DFT results

| Crystal | Symmetry | Case | Functional | Remark | VBM depth below vacuum [eV] | expt. |
|---|---|---|---|---|---|---|
| LiGeNbO5 | Pnma | (102) surface | r²SCAN+rVV10 | - | 6.94 | - |
| orthorhombic gallium sesquiselenide | - | (130) facet | r²SCAN+rVV10 | - | 6.27 | - |
| rhombohedral ZrY3O6 | R-3 | (11-20) facet | r2SCAN | - | 3.07 | - |
| HgAl2SiSb4 | I-42m | (102) surface | r2SCAN | - | 4.93 | - |
| rhombohedral ScAgS2 | R-3m | (10-14) facet | r2SCAN | - | 5.37 | - |
| Cu3VO4 | Pmn21 | (010) surface | r2SCAN | - | 4.70 | - |
| PrCd3P3 | P63/mmc | (10-10) surface | r2SCAN | 4f levels left out | 4.46 | - |
| monoclinic SnMnCu2O4 | P2/m | (31-1) facet | r2SCAN | - | 4.45 | - |
| trigonal sodium hexafluorohafnate(IV) (Na2HfF6) | P-3m1 | (11-21) facet | r2SCAN | - | 9.04 | - |
| monoclinic Au2MgO4 | P21/c | (100) facet | r2SCAN | - | 5.83 | - |
| indium monoantimonide (InSb) | - | (110) facet | r2SCAN | - | 4.73 | ionisation energy = 4.84 eV (single crystal, (110) face, 1x1 surface) |
| hexagonal Cs5SiAs3 | P-62m | (0001) facet | r2SCAN | - | 1.31 | - |